DFT results

r2SCAN+rVV10 predicts that K2CaMgSb2 (space group #115) has an electron effective mass in the ab plane of 0.19 m0 and an effective electron mass in the c direction of 0.29 m0.
r2SCAN predicts that Ba4Nb2TcO12 (space group R3m) has an electron effective mass in the ab plane of 9.8 m0 and an effective electron mass in the c direction of 19 m0.
r2SCAN gives CsLiCrO4 (space group P21/c) an electron effective mass along an axis tilted 16 degrees from [10−1] of 10 m0, an electron effective mass along b of 16 m0 and an electron effective mass in a direction tilted 25 degrees from the perpendicular to the ab plane of 30 m0.
r2SCAN+U gives AmTiSiO5 (space group #9) an electron effective mass along b of 14 m0 and a m_e* along a of 23 m0.
r2SCAN gives InAlF6 (space group #148) an electron effective mass in the ab plane of 0.63 m0 and an effective electron mass in the c direction of 0.58 m0.
r2SCAN+rVV10 predicts that CeAgCl6 (space group #12) has an electron effective mass in a direction tilted 7 degrees from the perpendicular to the ab plane of 3.6 m0, an electron effective mass along b of 5.2 m0 and an electron effective mass along a direction 7° from [100] of 22 m0.
r2SCAN gives AgBSe2 (space group #15) an effective electron mass at 7° to the c direction of 0.28 m0, an electron effective mass at 7° from the normal to the bc plane of 0.67 m0 and an electron effective mass along b of 0.75 m0.
r2SCAN+rVV10 gives Tb6NiBr10 (space group #2) an effective electron mass at 18° to the c direction of 0.49 m0, an electron effective mass at 21° from the normal to the bc plane of 0.71 m0 and an electron effective mass m* along a direction tilted 10° from the reciprocal axis b* of 1.7 m0.
r2SCAN+rVV10 predicts that Sb2TeSe2 (space group #62) has an electron effective mass along b of 0.087 m0, an effective electron mass in the c direction of 0.60 m0 and a m_e* along a of 1.0 m0.
r2SCAN predicts that Eu2IrH5 (space group #107) has an electron effective mass in the ab plane of 1.1 m0 and an effective electron mass in the c direction of 0.89 m0.
r2SCAN predicts that AlTiNbO6 (space group #102) has an electron effective mass in the ab plane of 2.7 m0 and an effective electron mass in the c direction of 0.91 m0.
r2SCAN+rVV10 predicts that K2UOS3 (space group #71) has an electron effective mass along b of 2.5 m0 and a m_e* along a of 4.4 m0.
r2SCAN+rVV10 predicts that RbBaUS4 (space group I4mm) has an electron effective mass in the ab plane of 3.4 m0 and an effective electron mass in the c direction of 35 m0.
r2SCAN predicts that Y2MnScS6 (space group #14) has an electron effective mass in a direction tilted 2 degrees from the perpendicular to the ab plane of 1.4 m0, an electron effective mass along a direction 2° from [100] of 4.1 m0 and an electron effective mass along b of 5.2 m0.
r2SCAN predicts that Tl2InPu3O12 (space group C2) has an electron effective mass in a direction tilted 11 degrees from the perpendicular to the ab plane of 2.1 m0, an electron effective mass along a direction 11° from [100] of 3.0 m0 and an electron effective mass along b of 4.3 m0.
r2SCAN+U+rVV10 predicts that InCrSbF6 (space group #1) has an electron effective mass along an axis tilted 18 degrees from [1−11] of 0.59 m0, an electron effective mass at 19° from the normal to the bc plane of 1.8 m0 and an electron effective mass along an axis tilted 18 degrees from [011] of 3.4 m0.